Computed values

formula	space group	theory	V/N [Å^3/atom]
SnHfPb2O6	I4mm, No. 107	GGA-PBEsol	13.8